Pca2_1 HfO2 (111) slab in vacuum (8 cation layers), polar axis c, in-plane lattice relaxed, with areas as cut, bare; r²SCAN+rVV10 (remark: not checked against measurements); cation interlayer distance d_1,2, counted from the positive polar face: 2.962 Å; cation interlayer distance d_2,3, counted from the positive polar face: 2.975 Å; cation interlayer distance d_3,4, counted from the positive polar face: 2.976 Å; cation interlayer distance d_4,5, counted from the positive polar face: 2.976 Å; cation interlayer distance d_5,6, counted from the positive polar face: 2.975 Å; cation interlayer distance d_6,7, counted from the positive polar face: 2.976 Å
a free-standing (001) film of 7 cation layers cut from tetragonal (P42/nmc) Hf0.5Zr0.5O2, indexed on a 3.6 × 3.6 × 5.2 Å cell, Hf and Zr in alternate planes, bare; r²SCAN+rVV10 (remark: not checked against measurements); interlayer spacing between cation layers 1 and 2 (numbered from the surface, averaged over both faces): 2.636 Å; interlayer spacing between cation layers 2 and 3 (numbered from the surface, averaged over both faces): 2.610 Å; interlayer spacing between cation layers 3 and 4 (numbered from the surface, averaged over both faces): 2.599 Å
vacuum-separated ZrO2 (100) slab containing 8 cation planes and constructed from the tetragonal structure (space group P42/nmc), indexed on a 3.6 × 3.6 × 5.2 Å cell, with 3 × (O replaced by NH) on each face per 37 Å² cell; r²SCAN+rVV10 (remark: not checked against measurements; it may have no barrier to the lower form; sensitive to the arrangement of H; only metastable); interlayer spacing between cation layers 1 and 2 (numbered from the surface with the higher vacuum level): 1.562 Å; interlayer spacing between cation layers 2 and 3 (numbered from the surface with the higher vacuum level): 1.862 Å; interlayer spacing between cation layers 3 and 4 (numbered from the surface with the higher vacuum level): 1.826 Å; interlayer spacing between cation layers 4 and 5 (numbered from the surface with the higher vacuum level): 1.768 Å; interlayer spacing between cation layers 5 and 6 (numbered from the surface with the higher vacuum level): 1.815 Å; interlayer spacing between cation layers 6 and 7 (numbered from the surface with the higher vacuum level): 1.895 Å